Simulation summary

Q: What does HSE06@PBE give for BaMoS4 (barium molybdenum sulfide) [I41/a] (-1% [001] uniaxial strain)?
A: The calculated direct band gap is 2.118 eV.

Task: estimate the RPBE result for NaSnSb (sodium tin antimonide) [P63mc].
Answer: incompressibility 21 GPa